[hybrid DFT (HSE06)] Na₂YBiS₄ (P2/m): calculated direct band gap = 2.90 eV, bandgap calculated with spin–orbit coupling (SOC) = 2.22 eV, calculated lowest direct bandgap including spin-orbit interaction = 2.37 eV
[hybrid DFT (HSE06)] C₁₄H₁₄MoO₆ (P1̄): calculated direct band gap = 3.49 eV, bandgap calculated with spin–orbit coupling (SOC) = 3.47 eV